DFT results

Hf7ZrO16(01-1) (P1, no. 1)
functional: DFT-r2SCAN
remark: may be polar
surface energy σ: 1.6 J m⁻²

BaY2PdO5 (P4/mbm, no. 127)
functional: DFT-r2SCAN
crystallographic density Dx: 6.67 g/cm3
E_compound − E_competing phases: 7 meV per atom
cohesion energy: 6.12 eV per atom

Ag2MgGeTe4 (I-4)
functional: r²SCAN+rVV10
lattice contribution to the thermal conductivity at 300 K, maximized over direction (Boltzmann equation, r2SCAN functional): 0.93 W/m·K

Ba4LaO5 (I4, no. 79)
functional: r²SCAN+rVV10
heat of formation: -2.9 eV per atom